Calculated properties

BaFSbSe2 [P-1, triclinic] by r²SCAN+rVV10 => density of states effective mass of holes 5.5 m0, N_v at 300 K 3.3e+20 cm⁻³, energy separation ΔE to the next valence band 0.00 eV
F8HgLi2Mg [Cmmm, orthorhombic] by r2SCAN => hole effective mass along the a axis 1.4 m0, hole effective mass along b 11 m0, c-axis hole mass m_h,c 30 m0
Ru3Sb2Sc3Si [P-62m, hexagonal] by r2SCAN => absorptive part of the interband relative permittivity at 0.5 eV 15, absorptive part of the interband relative permittivity at 0.75 eV 11, absorptive part of the interband relative permittivity at 1 eV 11, absorptive part of the interband relative permittivity at 1.25 eV 16, absorptive part of the interband relative permittivity at 1.5 eV 18, absorptive part of the interband relative permittivity at 2 eV 19
C8H20Cl4O6Tc [Fdd2, orthorhombic] by r²SCAN+rVV10 => H–O nearest-neighbor distance 1.00 Å, H–C nearest-neighbor distance 1.09 Å, C–O nearest-neighbor distance 1.44 Å, Tc–O nearest-neighbor distance 2.07 Å, Tc–Cl nearest-neighbor distance 2.31 Å
CaNa2Te4U [P2/m, monoclinic] by r²SCAN+rVV10 => E_f -1.31 eV/atom
BaNb2O8Zr [P-3m1, trigonal] by r2SCAN => hole eff. mass (ab plane) 3.2 m0, c-axis hole mass m_h,c 3.6 m0
Sr2NiPd3Sb4 [P-4m2] by r2SCAN => E_f -0.74 eV/atom
BaCuGe [P2_13, cubic] by r2SCAN (remark: metallic, and in good metals electrons carry most of the heat) => Pugh ratio (K/G) 2.30, P-wave velocity V_P 3.68 km/s, shear-wave speed c_s 1.93 km/s, average elastic wave velocity v_m 2.16 km/s, θ_Debye 219 K, lower limit of lattice thermal conductivity 0.49 W m-1 K-1
Mg2O8OsPu [Cmmm, orthorhombic] by r2SCAN => E_f -2.28 eV/atom
Li2O7P2Sr [R32, rhombohedral] by r²SCAN shifted to the HSE06 gap => direct absorption edge (α = 1 μm⁻¹) 7.55 eV, calculated absorption edge offset above E_g 0.73 eV, direct absorption edge (α = 10 μm⁻¹) 8.68 eV, α at 589 nm (direct transitions only) 0.00 per μm, theoretical maximum power conversion efficiency of a 0.5 μm thick solar cell from direct absorption 0.0 %
AlC2V5 [Immm, orthorhombic] by r2SCAN => R(450 nm) 52 %, R(550 nm) 54 %, R(633 nm) 55 %, R(650 nm) 55 %
Co3Mn [Immm, orthorhombic] by r2SCAN => nearest-neighbour spacing d(Co–Co) 2.42 Å, Mn–Co nearest-neighbor distance 2.46 Å